Simulation summary

Compound, System, Functional, ΔE_mix vs. isostructural 2D TaNbSe₂Te₂ and 2D TaNbS₂Te₂ [meV/atom]
TaNbSeSTe2, sheet, PET-OMAD-S (machine-learned potential), 0.476